Tl2SrSe2 (#166) / r²SCAN+rVV10 / average volume per atom 31.4 A^3/atom
orthorhombic zinc silicon nitride / r²SCAN / total magnetic moment per atom 0.00 μ_B/atom
Al2ZrTe4Cl2 (#164) / r²SCAN+D4 / formation energy -1.07 eV/atom
Lu6YOs3 (#51), no spin / r²SCAN / mass per unit volume 11.80 g/cm³ / cohesive energy 5.74 eV/atom / density of states at the Fermi level 0.464 per eV per atom